Computed values

We ran transition-state theory on r2SCAN+rVV10 (no better than guessing on published processes) on the initial uptake of bis(tert-butylimido)bis(dimethylamido)molybdenum after the inhibitor butanal (100 Pa; a layer with a one-molecule gap in each cell wherever it stays) on bare TiN(100) vs. amorphous Al₂O₃ (7.2 OH nm⁻²) (precursor pressure at the surface 10 Pa) (remark: this method missed its lab check on sticking probabilities; first steps on ideal surfaces, not a film's selectivity; one patch of a glass that a learned potential made; the limits are for a further step that takes 1 s or no time; the slab has a lower form; this approach missed its lab check on selectivity; uptake on Al2O3 is rough; uptake on TiN(100) is rough) and found that its lower-bound estimate of the decadic logarithm of the uptake-rate ratio of TiN(100) to Al₂O₃ at 250 °C is -25.0, its lower-bound estimate of the decadic logarithm of the uptake-rate ratio of TiN(100) to Al₂O₃ at 350 °C is -24.0, its upper limit of the common logarithm of the ratio of the uptake rate on the (100) surface of TiN to that on Al₂O₃ at 250 °C is -23.6 and its upper limit of the common logarithm of the ratio of the uptake rate on the (100) surface of TiN to that on Al₂O₃ at 350 °C is -21.0.